Calculated properties

Compound & Space group & Case & Theory & Remark & Result \\
\hline
H-Ge(100) surface (2×1, 1 H on each dimer atom) & - & etch step (*Ge)2GeF2 + HCl(g) → (*Ge)GeClF2 + *GeH (HCl breaking the Ge-Ge back bond; once the site has reacted with 1 HF), in-plane cell area of 1.28 nm² & r2SCAN+rVV10 & - & product Ge-Cl bond length (new bond) 2.15 Å; product Ge-H bond length (new bond) 1.55 Å \\
bare Mo(110) & - & reaction MoOF4 → MoF4* + O* at a full inhibitor layer of aniline (bound by aniline → C6H6N* + ½ H2; 2.6 per nm²), 1.54 nm² cell, gas at 10 Pa & transition-state theory on r2SCAN+rVV10 & not checked against measurements; an unconfirmed saddle; each molecule is taken to wait as the bound ion; the adsorbed precursor is ionized, so this holds only at about one per cell; the product can fall back, so it assumes a further step that takes 1 s; with estimated vibrations & log10(r$_{net}$ / s⁻¹) per site at 250 °C, competing reactions neglected -3.7; log10(r$_{net}$ / s⁻¹) per site at 400 °C, competing reactions neglected -3.2; log10(r$_{net}$ / s⁻¹) per site at 550 °C, competing reactions neglected -4.3 \\
otherwise H-covered Si(001) with a (2×1) reconstruction & - & reaction SiH3CH3(g) → SiH3* + CH3* (dissociative adsorption) at neighbouring atoms of two dimers in one row (bare Ge and bare Ge), surface supercell of 2.36 nm² & RPBE//r2SCAN+rVV10 & r2SCAN+rVV10 missed its lab check on barriers & activation energy from the adsorbed state 1.26 eV; E$_{TS}$ − E(separated reactants) 1.34 eV; activation energy for the back reaction 2.63 eV; energetic span of the reaction path (largest rise from any state to a later one) 1.34 eV \\
gaseous Al(iPr)2 & - & name: diisopropylaluminium & ωB97M-V without VV10//ωB97X-D3(BJ) & not checked against measurements & mean static electronic polarizability ⟨α⟩ 18.0 Å³ \\
IGZO & P2/m & interstitial O, row-ordered Ga/Zn, charge state +1, S = 1/2, approximate Cs symmetry & r2SCAN on HSE06 geometries & the state is in doubt & net spin magnetization summed over all Ga sites 0.00 electrons; net spin magnetization summed over all In sites 0.01 electrons; net spin magnetization summed over all O sites 0.99 electrons; net spin magnetization summed over all Zn sites 0.00 electrons \\
amorphous-phase GeS$_{2}$ & - & reaction S-S + HF → S-F + H-S of one molecule with one S-S bond, at one 2.06 Å bond picked for a low transition state, with the attacked S bonded to 2 S, and the leaving S to 1 S and 1 Ge at an angle of 96° to the bond & rev-vdW-DF2 on r2SCAN+rVV10 geometries & not checked against measurements; a learned potential made the glass & initial-state energy (molecule next to the bond) referenced to the free gas and the bare glass -0.29 eV \\
gaseous Nb(NH2)3 & - & name: triamidoniobium & binary-encounter-Bethe (BEB) theory on Hartree-Fock orbitals with an ωB97M-V threshold & not checked against measurements; Hartree-Fock's electronic state may differ from DFT's & total ionisation cross section σ$_{ion}$ for 8 eV electrons 0.262 Å²; total ionisation cross section σ$_{ion}$ for 10 eV electrons 0.714 Å²; total ionisation cross section σ$_{ion}$ for 12 eV electrons 1.62 Å²; total ionisation cross section σ$_{ion}$ for 15 eV electrons 3.17 Å²; total ionisation cross section σ$_{ion}$ for 20 eV electrons 5.95 Å²; total ionisation cross section σ$_{ion}$ for 30 eV electrons 9.66 Å² \\
wurtzite Al$_{0.67}$Sc$_{0.33}$N with 8.33% Ga on the cation sublattice & - & zero stress, one Al$_{28}$Sc$_{16}$Ga$_{4}$N$_{48}$ special quasirandom structure (SQS), single-domain & DFT-r2SCAN & the same calculation in r2SCAN+rVV10 missed its lab check & d33 19.5 pm/V; d31 -7.1 pm/V; d15 -2.4 pm/V; effective thin-film piezoelectric constant d33,f, clamped in plane, along c 10.91 pm/V \\
carbon & Fd$\bar{3}$m & (110)[1$\bar{1}$0] shear loading, all other σ$_{ij}$ = 0 & DFT-r2SCAN & - & frequency of the softest non-translational phonon mode in a small supercell under 35% shear strain (negative values denote imaginary modes) 14.26 THz \\
amorphous In-Zn mixed oxide with a molar In-to-Zn ratio of 5:1 & - & O atom (neighbours Zn at 2.02 Å (which has 4 O), In at 2.21 Å (6 O), In at 2.22 Å (6 O), In at 2.22 Å (6 O); 2.7 Å from the defect) at an O vacancy holding two H (charge +1; as two H on metals; the missing O was bonded to 3 In; nearest metals In at 2.1 Å, In at 2.1 Å, In at 2.2 Å, Zn at 3.3 Å and Zn at 3.4 Å) & LAK on r2SCAN geometries & a learned potential made the glass; the structure isn't a minimum in HSE06; this form is never the stable one in HSE06 & integrated s spin density within the atom's PAW sphere 0.003 electrons; p component of the local spin magnetization in the PAW sphere 0.084 electrons \\
vapor-phase ligand metathesis of WCl$_{5}$ with AlI$_{3}$ giving WCl$_{4}$I and AlClI$_{2}$ & - & - & collision theory for hard spheres 5 Å across & not checked against measurements; no saddle was found, and the real rate may be far lower & log10 of the upper-bound bimolecular rate constant in cm³/(molecule·s) at 100 °C (high-pressure limit) -9.8; log10 of the upper-bound bimolecular rate constant in cm³/(molecule·s) at 200 °C (high-pressure limit) -9.7; log10 of the upper-bound bimolecular rate constant in cm³/(molecule·s) at 300 °C (high-pressure limit) -9.7; log10 of the upper-bound bimolecular rate constant in cm³/(molecule·s) at 400 °C (high-pressure limit) -9.7 \\
wurtzite Al$_{0.75}$Sc$_{0.25}$N with 16.7% In on the cation sublattice & - & zero stress, single Al$_{28}$Sc$_{12}$In$_{8}$N$_{48}$ SQS, lowest-energy unconstrained switching path found, 48 f.u. reversed & r2SCAN+rVV10 & - & volume per cation site at the transition state 24.42 Å³; axial ratio c/a at the transition state 1.573; computed band gap (at the transition state) 2.95 eV \\
amorphous 1:1:4 indium-gallium-zinc oxide & - & O atom (bonded to 1 In and 3 Zn; 3.62 Å from the defect) at an O vacancy (charge 0; the missing O was bonded to 1 Ga and 3 Zn; nearest metals Zn at 1.5 Å, Ga at 1.6 Å, Zn at 2.2 Å, Zn at 2.6 Å and Zn at 2.8 Å) & LAK on r2SCAN geometries & such values missed their lab check; a learned potential made the glass; includes a lasting rearrangement of the glass & ¹⁷O quadrupolar coupling constant C_Q -1.80 MHz \\
*CH$_{3}$CCH$_{2}$ → *CH$_{2}$CCH$_{2}$ + *H on theta-CuAl$_{2}$(001) (Al-terminated) & - & - & harmonic transition-state theory on RPBE//rev-vdW-DF2 & - & decadic logarithm of the forward rate coefficient in s⁻¹ at 200 °C -2.5; decadic logarithm of the forward rate coefficient in s⁻¹ at 300 °C 0.2; decadic logarithm of the forward rate coefficient in s⁻¹ at 400 °C 2.1; lg(k$_{rev}$/s⁻¹) at 300 °C, site-normalised, unit coverages 3.9 \\
WF$_{6}$ on the bare iridium (111) surface & - & associative (non-dissociative) adsorption at 0.98 nm⁻² & r2SCAN+rVV10 & - & closest-contact distance between adsorbate F and surface Ir atoms not bonded to each other 2.87 Å; largest change in W–F bond distance upon adsorption 0.016 Å \\
dissociative electron attachment to gas-phase AlCl₃(OH₂) producing AlCl₃⁻ and H₂O & - & - & PBE0-D3(BJ)//ωB97X-D3(BJ) & not checked against measurements & 0 K thermochemical limit for the reaction -0.34 eV \\